DFT results

MACE-MPA-0 (machine-learned potential) run on MnCo₅Ga₆ (001) (space group Immm), 12.0 Å film finished: surface energy = 1.43 J/m2
MACE-MPA-0 (machine-learned potential) run on ordered LiTe₀.₅S₁.₅ (001) (space group P2₁/c), 11.5 Å film finished: surface energy = 0.17 J/m2
PET-OMat-S (machine-learned potential) run on ScRu₄Sn₃ (100) (space group I4/mmm), 9.0 Å film finished: surface energy = 1.46 J/m2
r2SCAN+SOC run on LaRuGe (100) (space group P4/nmm), 8.6 Å film (remark: doubtful: it includes the strain energy of another functional's geometry) finished: surface energy = 1.17 J/m2
PBEsol run on ScSbTe (100) (space group Pnma), 15.0 Å film finished: surface energy = 0.94 J/m2
PET-OMat-S (machine-learned potential) run on BaLa₂Co (112̄0) (space group R3m), 4.1 Å film finished: surface energy = 0.35 J/m2
r²SCAN run on TiGeN₂O (010) (space group Cc), 9.0 Å film finished: surface energy = 1.48 J/m2
rigid-ion Morse (force field) run on BaSrZr2O6 (space group I-42m), (100) surface, 8.7 Å film finished: surface energy = 1.95 J/m2
MACE-MPA-0 (machine-learned potential) run on CoCu₂Al₂ (110) (space group I4mm), 8.4 Å film finished: surface energy = 1.39 J/m2
PBEsol run on RuCo₄Ni (010) (space group Amm2), 7.5 Å film finished: surface energy = 3.02 J/m2
r²SCAN run on TiNb₃ (110) (space group Fm3̄m), 13.8 Å film finished: surface energy = 2.09 J/m2
PBEsol run on V₃W₃Mo (010) (space group P1̄), 12.6 Å film finished: surface energy = 3.66 J/m2
PBEsol run on Ba₃IrO₇ (100) (space group P4/mbm), 3.9 Å film finished: surface energy = 0.51 J/m2
HISS run on Sr₃Mg₂ (101) (space group P4/mmm), 12.3 Å film (remark: doubtful: it includes the strain energy of another functional's geometry) finished: surface energy = 0.49 J/m2
r²SCAN run on Cs₂AgCl (001) (space group Cmcm), 9.8 Å film finished: surface energy = 0.19 J/m2
PBEsol run on Fe3Co3Pt2Ni2 (space group P4mm), (110) surface, 5.9 Å film finished: surface energy = 2.49 J/m2
PBEsol run on Nb2MoGa2 (space group P4/mbm), (101) surface, 9.3 Å film finished: surface energy = 2.56 J/m2
HISS run on KCN₆O₂ (010) (space group P1̄), 12.1 Å film (remark: doubtful: it includes the strain energy of another functional's geometry) finished: surface energy = 0.09 J/m2
HSE06 run on NbPdSi (010) (space group Pnma), 7.5 Å film (remark: doubtful: it includes the strain energy of another functional's geometry) finished: surface energy = 2.50 J/m2
PET-MAD-S 1.6 (machine-learned potential) run on AgCu₂Al₂ (100) (space group P4/mbm), 3.6 Å film finished: surface energy = 1.13 J/m2
BEEF-vdW run on FrSnAs (space group P63mc), (10-10) surface, 11.0 Å film (remark: doubtful: it includes the strain energy of another functional's geometry) finished: surface energy = 0.39 J/m2
PBEsol run on V2AgO6 (space group P-1), (100) surface, 10.4 Å film finished: surface energy = 0.38 J/m2
r2SCAN+SOC run on YbB12 (space group Fm-3m), (001) surface, 3.7 Å film (remark: doubtful: it includes the strain energy of another functional's geometry) finished: surface energy = 3.77 J/m2
HISS run on Ta₃Nb₄Mn (110) (space group P4/mmm), 11.3 Å film (remark: doubtful: it includes the strain energy of another functional's geometry) finished: surface energy = 2.71 J/m2
PBEsol run on In₃GaAsSb₃ (112̄0) (space group R3m), 6.7 Å film finished: surface energy = 0.48 J/m2
PET-OMat-S (machine-learned potential) run on HfTa₄Si₃ (101) (space group I4/mcm), 6.8 Å film finished: surface energy = 1.93 J/m2
vdW-DF3-opt1 run on Pt2Au2Cu3 (space group P-1), (100) surface, 8.1 Å film (remark: doubtful: it includes the strain energy of another functional's geometry) finished: surface energy = 1.79 J/m2
AM05 run on NiPtO3 (space group R-3), (11-20) surface, 7.7 Å film (remark: not the ground state; doubtful: it includes the strain energy of another functional's geometry) finished: surface energy = 1.40 J/m2
r²SCAN run on ScPdAuAg (100) (space group I4̄m2), 6.0 Å film finished: surface energy = 1.46 J/m2
MACE-MPA-0 (machine-learned potential) run on La2SbTe3 (space group P4/nmm), (100) surface, 6.6 Å film finished: surface energy = 0.73 J/m2
PBEsol run on WGe2 (space group I4/mmm), (101) surface, 6.1 Å film finished: surface energy = 1.84 J/m2
optPBE-vdW run on MgZn₂SSe₂ (112̄0) (space group P3m1), 8.0 Å film (remark: doubtful: it includes the strain energy of another functional's geometry) finished: surface energy = 0.48 J/m2